{"formula": "amorphous SiO2 with 4.1 OH per nm²", "case": "reaction O-H* + MoO2Cl2 → O-MoO2Cl* + HCl at a full inhibitor layer of pivalic acid (bound by tBuCOOH + OH* → C5H9O2* + H2O; 2.8 per nm²), 1.45 nm² cell, gas at 10 Pa", "xc": "transition-state theory on r2SCAN+rVV10", "remark": "not checked against measurements; one patch of a glass that a learned potential made; the slab has a lower form; with estimated vibrations", "activation energy for reaction out of the adsorbed state from the Arrhenius equation at 400 °C [eV]": 0.69, "log10 of the forward prefactor in s⁻¹ at 400 °C, with the adsorbed state as the initial state": 13.2, "lg(k/s⁻¹) for the reaction starting from the adsorbed state, 400 °C": 8.0, "log10 of the rate constant of the reverse reaction in s⁻¹ at 400 °C": 11.4, "log10 of the probability of reaction per gas-surface collision at 400 °C": -5.0}
{"formula": "non-crystalline Si3N4 with 4.3 surface NH2 and 4.3 surface NH per square nanometer", "case": "reaction N-H* + SiH(NMe2)3 → N-SiH(NMe2)2* + HNMe2 (SiH(NMe2)3 = tris(dimethylamino)silane), surface cell area 1.16 nm², p = 10 Pa", "xc": "transition-state theory on rev-vdW-DF2//r2SCAN+rVV10", "remark": "this method missed its lab check on sticking probabilities; its edge-sharing tetrahedra may be unusually reactive; one patch of a glass that a learned potential made; the adsorbed and transition states count from slightly different forms of the surface; the slab has a lower form", "activation energy for reaction out of the adsorbed state from the Arrhenius equation at 250 °C [eV]": 1.12, "lg(k/s⁻¹) for the reaction starting from the adsorbed state, 250 °C": 0.7}